Simulation summary

## Ag<sub>2</sub>InLa in Fm-3m, no. 225
r2SCAN meta-GGA results
shear modulus: 20 GPa
E: 55 GPa

## Ag<sub>2</sub>STeTl<sub>2</sub> in Pmn2<sub>1</sub>, no. 31
r2SCAN+rVV10 results
shear modulus: 12 GPa
E: 34 GPa

## GdSF in P4/nmm
r2SCAN meta-GGA results
shear modulus: 58 GPa
E: 149 GPa

## AuGdSn in F-43m, no. 216
r2SCAN meta-GGA results
shear modulus: 42.2 GPa
E: 109 GPa

## Al<sub>3</sub>B<sub>4</sub>Be<sub>2</sub> in P-3m1, no. 164
r2SCAN meta-GGA results
shear modulus: 94 GPa
E: 234 GPa

## GeNi<sub>6</sub>Sn<sub>2</sub> in P-62m, no. 189, nonmagnetic calculation
r2SCAN meta-GGA results
shear modulus: 37 GPa
E: 103 GPa

## Mn<sub>3</sub>N<sub>2</sub> (manganese(II) nitride) in I4/mmm, no. 139
DFT (PBE) results
shear modulus: 104 GPa
E: 233 GPa

## BRe<sub>2</sub>W in Pnma, no. 62
r2SCAN meta-GGA results
shear modulus: 156.1 GPa
E: 411 GPa

## GeIrZr in Pnma, no. 62
DFT (PBE) results
shear modulus: 89 GPa
E: 230 GPa

## Ge<sub>2</sub>HfNb<sub>2</sub> in P4/mbm, no. 127
r2SCAN meta-GGA results
shear modulus: 107 GPa
E: 267 GPa

## KO<sub>8</sub>P<sub>2</sub>Ru in C2/m, no. 12
r2SCAN meta-GGA results
shear modulus: 25.9 GPa
E: 64 GPa

## Ti2Ta in I4/mmm
DFT (PBE) results
shear modulus: 26 GPa
E: 73 GPa